First-principles data

| Crystal | Space group | Method | Result |
|---|---|---|---|
| YPSe2S2 | P-1, triclinic | r2SCAN + spin-orbit coupling | Seebeck coefficient α (undoped, direction of maximum σ, T = 900 K) -525 μV K⁻¹; intrinsic Seebeck coefficient along the second most conductive axis at 900 K -461 μV K⁻¹; zero-doping Seebeck coefficient at 900 K in the third most conductive principal direction 370 μV K⁻¹ |
| SrAg2Te2 | P-3m1, trigonal | r2SCAN and r2SCAN+rVV10 | static dielectric constant κ 12.5 |
| ZrCl4 | P2/c | r2SCAN and r2SCAN+rVV10 | static dielectric constant κ 5.9 |
| praseodymium zirconate | Fd-3m, cubic | r2SCAN | ε∞ 4.45; ionic part of the relative permittivity 27.9; index of refraction (n) 2.11; optical birefringence 0.000; optical reflectivity at photon energies below Eg 0.127; high-frequency polarizability α∞ 19.9 Å³ per formula unit |